Calculated properties

Compound & Space group & Case & Method & Remark & Result & experiment \\
\hline
Co3Cu8 & C2/m & - & SOGGA & - & density of states within about 0.4 eV of the Fermi level 0.773 states/eV per atom; spin polarisation near the Fermi level -58.22 %; largest spin moment on one atom 1.603 μB & - \\
hexagonal ZrSi$_{2}$ (zirconium disilicide) & P6$_{4}$22, hexagonal & lattice parameters set to TaSi$_{2}$ values & SCAN & - & density of states within about 0.2 eV of the Fermi level 0.400 states/eV per atom & - \\
tetragonal Ti-Rh compound TiRh & P4/mmm, tetragonal & under biaxial strain of +2% in the (001) plane & PBEsol & - & calculated band gap 0.0 eV & unstrained TiRh (phase not stated): band gap = 0 eV (a metal, no gap) \\
cubic Cr-Mo compound Cr$_{3}$Mo$_{5}$ & Im$\bar{3}$m, cubic & - & r2SCAN & - & density of states within about 0.2 eV of the Fermi level 0.568 states/eV per atom; shear modulus (Hill average) 123.7 GPa; Young's modulus (Hill average) 322.1 GPa; elastic constant C11 495.0 GPa; elastic constant C12 159.8 GPa; elastic constant C44 100.7 GPa & - \\
orthorhombic KNaTa$_{2}$O$_{6}$ (potassium sodium tantalum oxide) & Amm2, orthorhombic & under biaxial strain of -1.5% in the (100) plane & PBEsol & - & lowest optical phonon at the zone centre (negative if imaginary) -106.3 cm⁻¹; mean electronic relative permittivity 5.358; long-wavelength refractive index (mean over directions) 2.315 & - \\
Ir3CuAl6 & P3m1 & - & PBEsol & - & volume 15 Å³/atom & - \\
TaSi3CGe3 & P3m1 & - & PET-OMAD-S (machine-learned potential) & - & elastic constant C44 35.70 GPa; Poisson's ratio (Hill average) 0.310; longitudinal speed of sound in a polycrystal 5.359 km/s; transverse speed of sound in a polycrystal 2.814 km/s; elastic Debye temperature 354.1 K & - \\
monoclinic SnWO$_{5}$ (tin tungsten oxide) & C2, monoclinic & - & optPBE-vdW & - & calculated band gap 2.3 eV & - \\
monoclinic Ca-Au-Ga-Al compound Ca$_{2}$Au$_{2}$Ga$_{3}$Al & Cm, monoclinic & - & PBEsol & - & volume 19 Å³/atom & - \\
triclinic GaSeS & P1, triclinic & - & PBEsol & - & lowest optical phonon at the zone centre (negative if imaginary) 63.39 cm⁻¹ & - \\
rhombohedral Lu$_{2}$S$_{3}$ (lutetium sulfide) & R$\bar{3}$m, rhombohedral & - & r²SCAN+D3(BJ) & - & mean electron mass 0.58 m_e & - \\
trigonal Ti$_{3}$CoPt$_{2}$Si$_{3}$ (titanium cobalt platinum silicide) & P3m1, trigonal & - & r2SCAN & - & energy of formation -0.5 eV/atom & - \\
rhombohedral HfSiC$_{2}$ & R3m, rhombohedral & - & SevenNet-0 (machine-learned potential) & - & shear modulus (Hill average) 49.62 GPa; Young's modulus (Hill average) 136.9 GPa; elastic constant C11 299.4 GPa; elastic constant C12 147.8 GPa; elastic constant C13 124.7 GPa; elastic constant C33 319.2 GPa & - \\
Ag2HfSeO6 & R3 & on the lattice of Ag2HfTeO6 & r²SCANh & - & onset of strong absorption (10 per μm) 3.038 eV; reflectance at 589 nm 14.91 %; refractive index at 589 nm 2.248; extinction coefficient at 589 nm 0.134; refractive index at 193 nm 2.127; extinction coefficient at 193 nm 0.464 & - \\
monoclinic C$_{2}$H$_{4}$N$_{4}$ & Cc, monoclinic & - & PBEsol+D3 & doubtful & hole mass (harmonic mean over directions) 4.000 m_e & - \\
tetragonal Ti-Mo-Ga compound Ti$_{4}$MoGa & P4/mcc, tetragonal & - & r2SCAN & - & density of states within about 0.4 eV of the Fermi level 1.168 states/eV per atom; shear modulus (Hill average) 35.59 GPa; Young's modulus (Hill average) 97.84 GPa; elastic constant C11 162.7 GPa; elastic constant C12 128.2 GPa; elastic constant C13 94.75 GPa & - \\
rhombohedral InGa$_{3}$Se$_{4}$ (indium gallium selenide) & R3m, rhombohedral & - & rev-vdW-DF2 & - & volume 26 Å³/atom & - \\
trigonal RbLiGeF$_{6}$ & P312, trigonal & - & r²SCANh & - & calculated smallest direct gap 8.444 eV & - \\
cubic BaSrCaRuO$_{6}$ & F$\bar{4}$3m, cubic & - & LDA & not the ground state; doubtful & energy of formation -2.5 eV/atom & - \\
MoPt3 & Pm-3m & -1.5% biaxial strain in the (001) plane & HSE06 & doubtful & energy relative to the unstrained cell 7.176 meV/atom; mean in-plane stress, positive in tension -5.409 GPa & - \\
orthorhombic CoPtGeSi & Pmc2$_{1}$, orthorhombic & - & LAK & - & density of states within about 0.2 eV of the Fermi level 0.176 states/eV per atom & - \\
CdI$_{2}$ (cadmium iodide) & - & 2D sheet & HSE06 & - & electron affinity 3.6 eV & - \\
monoclinic Hf$_{3}$Si$_{3}$N$_{8}$ & C2, monoclinic & under biaxial strain of -0.5% in the (001) plane & r2SCAN & - & longest distance from Si to its first shell of neighbours 1.853 Å & - \\
monoclinic Ge$_{6}$Si$_{5}$C$_{3}$ & Cm, monoclinic & - & GFN1-xTB (tight binding) & - & density of states within about 0.4 eV of the Fermi level 0.084 states/eV per atom & - \\